Calculated properties

formula, system, theory, remark, "E_form using solid Ru and CH4, H2O and H2 gases as references [eV]"
Ru(CH3C(O)CHC(CH2)O)(acac)(CO)2 adsorbed on Ru(0001), acac: acetylacetonate, r2SCAN+rVV10//rev-vdW-DF2, the same calculation in rev-vdW-DF2 missed its lab check, 11.43